DFT (r2SCAN) gives N substituting for S (3-fold site) in TlCuHfS3 (Cmcm) (1 in 18) (remark: doubtful) an energy of substitution of 2.08 eV.
hybrid DFT (HSE06) gives Au substituting for Pt in PtZn3 (Pmmn) (1 in 8) an energy of substitution of 1.15 eV.
hybrid DFT (HSE06) predicts that an aluminum dopant on a boron site (Al_B) (site 1 of 2) in Ta2CrB6 (P6/mmm, No. 191) (1 in 24) has an energy of substitution of 4.85 eV.
rMS-RPBEl gives an indium dopant on a gallium site (In_Ga) in TiRhPdGa (I-4m2, No. 119) (1 in 8) (remark: doubtful: it includes the strain energy of another functional's geometry) an energy of substitution of 0.82 eV.
vdW-DF-cx gives Mn substituting for Sb in Cu3SbSe4 (I-42m) (1 in 4) (remark: doubtful: it includes the strain energy of another functional's geometry) an energy of substitution of -0.22 eV.
rVV10 predicts that Sb substituting for Ta (site 2 of 2) in Ta3CrSe8 (P-6m2) (1 in 9) (remark: not the ground state) has an energy of substitution of 3.19 eV.
DFT-PBEsol predicts that Si substituting for As in Cu3AsS4 (P-43m) (1 in 4) has an energy of substitution of -1.82 eV.
DFT-PBEsol predicts that a nickel dopant on a tantalum site (Ni_Ta) in Ta2Si (I4/mcm, No. 140) (1 in 16) has an energy of substitution of 1.18 eV.